HSE06 run on BaAg(SeO3)2 (space group C2/c) finished: sizes of the largest moments within atomic spheres (Ag) = 0.48 μB, sizes of the largest moments within atomic spheres (O) = 0.11 μB
HSE06 run on KNiAsO4·H2O (space group Pmn2_1) finished: sizes of the largest moments within atomic spheres (Ni) = 1.72 μB